When the (100) surface of monoclinic SrTeF6 (C2/m, monoclinic) (film 8.9 angstroms in thickness) is calculated with DFT-LDA, the electron affinity is 2.86 eV. When γ-Ag9In4 is calculated with SOGGA, the density of states within about 0.4 eV of the Fermi level is 0.209 states/eV per atom. We ran DFT-LDA on Li2Ti2Pt2AlGa (P4mm) and found that its density of states within about 0.4 eV of the Fermi level is 0.487 states/eV per atom. We ran mBEEF on a neutral P-on-In antisite (site 2 of 4) in In4Al3P6As (R3m) (42-atom cell, from the pure elements) (remark: doubtful: it includes the strain energy of another functional's geometry) and found that its formation energy is 2.76 eV. When the (101) surface of EuAgSeF (P4/nmm) (11.1 Å film) is calculated with r²SCAN (remark: doubtful: it includes the strain energy of another functional's geometry), the surface energy is 0.71 J/m2. When Be substituting for Si in ZrSiO4 (I41/amd) (1 in 8) is calculated with r²SCAN, the lattice constant a is 6.619 Å, the lattice constant c is 5.982 Å, the mean distance from the doped site to its 4 nearest neighbours is 1.616 Å and the change in volume per atom is -0.250 %. When trigonal Mg2NiO3 (P-3m1, trigonal) is calculated with HSE, the lattice constant a is 2.972 Å, the lattice constant c is 7.221 Å, the density is 4.669 g/cm³, the mean distance to the nearest neighbour is 2.091 Å and the shortest distance between two atoms is 2.087 Å. When Rh3NiGa2 (P4/mmm) is calculated with r²SCAN, the net magnetic moment is 0.31 μB/atom. When a neutral antimony vacancy (V_Sb) (next to 1 Se and 5 Te) in a sheet of Sb6SeTe8 (calculated in a cell of 30 atoms) is calculated with DFT-LDA, the work function is 4.93 eV. When orthorhombic Ta5Al3 (Cmmm, orthorhombic) is calculated with SCAN, the density of states within about 0.4 eV of the Fermi level is 0.593 states/eV per atom. We ran r2SCAN+SOC on a neutral W vacancy (next to 4 Nb, 2 Ta and 2 W) in TaNb2W5 (I4/mmm) (32-atom cell, from the pure elements) (remark: doubtful: it includes the strain energy of another functional's geometry) and found that its formation energy is 3.52 eV. We ran r2SCAN+rVV10 on SiC (Amm2) and found that its formation energy is 0.13 eV/atom. Experiment gives SiC (3C, F-43m) a formation enthalpy of -64 kJ/mol. We ran LAK on rhombohedral RbLi2AsCl6 (R-3, rhombohedral) (remark: doubtful: it includes the strain energy of another functional's geometry) and found that its formation energy is -1.64 eV/atom. We ran HSE on the (010) surface of monoclinic Ga3AlSeTe5 (Cm, monoclinic) (film 6.2 angstroms in thickness) and found that its ionization energy is 5.77 eV. When a carbon substitutional on nitrogen (C_N) in cubic Fe7InN2 (Fm-3m, cubic) (1 out of 8) is calculated with GGA-PBEsol, the density of states within about 0.4 eV of the Fermi level is 1.161 states/eV per atom, the spin polarisation near the Fermi level is -23.25 %, the net spin moment of the cell is 44.35 μB and the largest spin moment on one atom is 3.033 μB. We ran r²SCAN on a gallium substitutional on antimony (Ga_Sb) in hexagonal Hf4SbAs2P (P-6m2, hexagonal) (1 out of 4) and found that its density of states within about 0.4 eV of the Fermi level is 0.342 states/eV per atom. We ran DFT-LDA on tetragonal LaRhNiSnSb (P4/nmm, tetragonal) (remark: doubtful: it includes the strain energy of another functional's geometry) and found that its formation energy is -0.78 eV/atom. When the (100) surface of tetragonal YTaGe (P4/nmm, tetragonal) (film 6.0 angstroms in thickness) is calculated with HSEsol+SOC, the work function is 3.86 eV. When orthorhombic ZrPd2Cu (Pmmn, orthorhombic) is calculated with MACE-MPA-0 (machine-learned potential), the volume is 16.0 Å³/atom. We ran r2SCAN+D3(BJ)+SOC on the (110) surface of tetragonal HfTiCu (I4mm, tetragonal) (film 6.4 angstroms in thickness) (remark: doubtful: it includes the strain energy of another functional's geometry) and found that its surface energy is 2.46 J/m2. When the (100) surface of monoclinic In6PSb5 (C2, monoclinic) (film 13.6 angstroms in thickness) is calculated with r²SCAN, the mean distance to the nearest neighbour is 2.721 Å, the distance between the film's outermost nuclei is 11.97 Å and the shortest distance between two atoms is 2.548 Å. We ran r2SCAN+SOC on Hf3Zr2C2N3 (I4mm) and found that its density of states within about 0.4 eV of the Fermi level is 0.244 states/eV per atom. When the (0001) surface of hexagonal Co3PtNi3 (P63/m, hexagonal) (film 10.2 angstroms in thickness) is calculated with CHGNet 0.3.0 (machine-learned potential), the surface energy is 1.33 J/m2. When orthorhombic Hf3FeN (Cmcm, orthorhombic) is calculated with SCAN+rVV10, the density of states within about 0.4 eV of the Fermi level is 0.586 states/eV per atom.